Computed values

1. Sb4SeTe5 (space group P2/m), sheet, 2 layers: HSEsol calculated direct band gap 0.705 eV
2. ordered InP₀.₇₅As₀.₂₅ (010) surface (space group Cm), 6.3 Å slab: r²SCAN calculated direct band gap 1.531 eV